Computed values

We ran HSE06 on a missing oxygen atom with 2 added hydrogen atoms near the Al0.25Ga0.75N(0001)/Al2O3 interface (0.8 Å into the amorphous Al2O3 from interface 1, the Ga face, (0001), of Al0.25Ga0.75N against Al2O3) (remark: one site in one model; a nearby site is lower; a lower state of another sort isn't counted; a lower structure may be missing; not checked against measurements) and found that its binding energy (positive if bound) relative to 2 free H atoms (charge +2 before and after) is 4.74 eV and its binding energy (positive if bound) relative to 2 free H atoms (Fermi level at mid-gap of Al0.25Ga0.75N) is 4.74 eV.
When oxygen vacancy with 2 incorporated hydrogen atoms near the interface of amorphous SiO2 on amorphous InGaZnO4 (3.1 Å into the amorphous InGaZnO4 from interface 2) is calculated with HSE06 (remark: one site in one model; a lower structure may be missing; not checked against measurements), the binding energy (positive if bound) relative to 2 free H atoms (charge +2 before and after) is 5.68 eV.
When an O vacancy with added 2 H near the interface of Si4O5N2 on Si(001) (4.7 Å into the amorphous Si4O5N2 from interface 1) is calculated with HISS (remark: one site in one model; the defect moves or rebonds away from this site; its rebonding leaves an atom further out short of a bond; its depth differs with its charge; not checked against measurements), the binding energy (positive if bound) relative to 2 free H atoms (Fermi level at the VBM of Si) is 6.82 eV and the binding energy (positive if bound) relative to 2 free H atoms (Fermi level at mid-gap of Si) is 7.53 eV.
When a Ga vacancy with added 2 H near the interface of pseudomorphic Al0.25Ga0.75N on GaN(0001) (4.2 Å into the Al0.25Ga0.75N from interface 1, the Ga face, (0001), of GaN against Al0.25Ga0.75N) is calculated with HSE06 (remark: one site in one model; not checked against measurements), the binding energy (positive if bound) relative to 2 free H atoms (charge 0 before and after) is 9.55 eV, the binding energy (positive if bound) relative to 2 free H atoms (charge -1 before and after) is 9.78 eV, the binding energy (positive if bound) relative to 2 free H atoms (Fermi level at mid-gap of GaN) is 9.78 eV and the binding energy (positive if bound) relative to 2 free H atoms (Fermi level at the CBM of GaN) is 7.30 eV.
When the Ge-Ge + 2H complex at a regular bond near the GeO2/Ge(001) interface (1.1 Å into the Ge from interface 1) is calculated with HSE06 (remark: one site in one model; not checked against measurements), the binding energy (positive if bound) relative to 2 free H atoms (charge 0 before and after) is 4.04 eV, the binding energy (positive if bound) relative to 2 free H atoms (Fermi level at mid-gap of Ge) is 4.04 eV and the binding energy (positive if bound) relative to 2 free H atoms (Fermi level at the CBM of Ge) is 4.04 eV.
We ran r2SCAN+rVV10 on an O vacancy with 2 H atoms added near the interface between amorphous HfO2 and monolayer WS2 (1.1 Å into the amorphous HfO2 from interface 1) (remark: one site in one model; not checked against measurements) and found that its binding energy (positive if bound) relative to 2 free H atoms (charge +1 before and after) is 4.47 eV.
When an O vacancy with added 2 H near the interface of orthorhombic Hf0.5Zr0.5O2(100) on amorphous SiO2 (3.0 Å into the orthorhombic Hf0.5Zr0.5O2 from interface 1) is calculated with HSE06 (remark: one site in one model; not checked against measurements), the binding energy (positive if bound) relative to 2 free H atoms (charge +1 before and after) is 3.67 eV, the binding energy (positive if bound) relative to 2 free H atoms (charge 0 before and after) is 5.45 eV, the binding energy (positive if bound) relative to 2 free H atoms (charge -1 before and after) is 5.41 eV, the binding energy (positive if bound) relative to 2 free H atoms (charge -2 before and after) is 5.33 eV and the binding energy (positive if bound) relative to 2 free H atoms (Fermi level at the CBM of orthorhombic Hf0.5Zr0.5O2) is 5.33 eV.